First-principles data

vacancy-ordered double perovskite ZrRb2Cl6, neutral interstitial H, 36-site supercell, all Δμ = 0 relative to the elemental phases by WC (remark: doubtful: it includes the strain energy of another functional's geometry) => formation energy 2.2 eV
Al3Ga4As7 [P1, No. 1], neutral native As interstitial, 42-site supercell, all Δμ = 0 relative to the elemental phases by r²SCAN => formation energy 3.8 eV
Bi2ZnF12 [P-1, No. 2] by HSE06+D3(BJ) => theoretical band gap 4.3 eV
Zr6PtSb2 [P31m], As substituting for Sb, 1 in 12 by r²SCAN => substitution energy -0.5 eV
LaCuCdAs2 [P3m1], Zn substituting for Cu, 1 in 6 by HSE => substitution energy 0.4 eV
InPt2Mg [I4/mmm, No. 139], neutral Mg monovacancy, 32-site supercell, all Δμ = 0 relative to the elemental phases by GGA-PBEsol (remark: doubtful) => formation energy 1.9 eV
CuPN2 [I-42d], Fe substituting for P, 1 in 8 by r2SCANh => theoretical widest gap near the Fermi level 1.358 eV, theoretical gap between filled and empty levels 0.000 eV, net spin moment of the cell 3 μB, largest spin moment on one atom 3.592 μB
AlCa2Si [Amm2, No. 38] by DFT-LDA => bulk modulus 48 GPa
CuInTe2 [Pmn21], (100) surface, 4.4 Å film by HSE => electron affinity 3.8 eV
monoclinic Sr2SiO4 by SevenNet-l3i5 (machine-learned potential) => formation energy -3.0 eV/atom; vs experimental value: formation enthalpy -2329 kJ/mol (monoclinic)
Hg2Cd3MgS6 [Cm, No. 8], Hg-site Au (site 1 of 2), 1 of 6 replaced by HSE => theoretical widest gap near the Fermi level 0.981 eV, theoretical gap between filled and empty levels 0.416 eV, net spin moment of the cell 1 μB, largest spin moment on one atom 0.288 μB
BeMgSe2(110) surface [I-42d, No. 122], 10.0 Å slab by HSE => electron affinity 2.9 eV
CuRu6Ta5(001) surface [Immm, No. 71], 13.1 Å slab by r2SCAN+D3(BJ)+SOC => work function 4.9 eV
Ga2Ta4N [Pbam, No. 55] by PET-MAD-S 1.6 (machine-learned potential) (remark: without LO-TO splitting) => highest zone-center phonon frequency 536 cm-1
GeSi7C7Sn [Pmm2, No. 25] by r²SCAN => density of states within about 0.4 eV of the Fermi level 0.079 states/eV per atom
MnSrP [P4/nmm, No. 129], Mn-site Cr, 1 of 8 replaced by GGA-PBEsol => density of states within about 0.4 eV of the Fermi level 0.692 states/eV per atom, spin polarisation near the Fermi level -21.81 %, net spin moment of the cell 12.41 μB, largest spin moment on one atom 1.607 μB
OsKF6 [R-3, No. 148], neutral F monovacancy, periodic cell with 24 atoms by r²SCAN => mean outward shift of the defect site's first shell of neighbours 0.132 Å, largest shift of a host atom 0.472 Å
La6PtSe3S2 [P-1], neutral Pt-on-La antisite (next to 2 Pt, 1 S and 3 Se), 36-atom cell, from the pure elements by HSE (remark: doubtful: it includes the strain energy of another functional's geometry) => formation energy 2.3 eV
Ge11C [C2, No. 5], Ge-site Ga (site 6 of 6), 1 of 22 replaced by r²SCAN => lattice constant a 8.184 Å, lattice constant b 8.085 Å, lattice constant c 6.986 Å, mean distance from the doped site to its nearest neighbour 2.070 Å, change in volume per atom 0.345 %
PtYMg5 [Cmcm, No. 63], Pt-site Ni, 1 of 6 replaced by HSE => substitution energy 2.1 eV
Pt4Ni3Sn [I4/mmm], (100) surface, 7.8 Å film by AM05 (remark: doubtful: it includes the strain energy of another functional's geometry) => surface energy 2.2 J/m2
IrFeYSi2 [I-4m2, No. 119] by HSE => theoretical band gap 0.0 eV
Mg2Rh5CoB2 [P4/mbm], neutral Mg vacancy, 40-atom cell, from the pure elements by HSE (remark: doubtful: it includes the strain energy of another functional's geometry) => formation energy 3.4 eV
Pd7CuAs2 [I4/mmm], (100) surface, 4.0 Å film by r²SCAN => work function 4.6 eV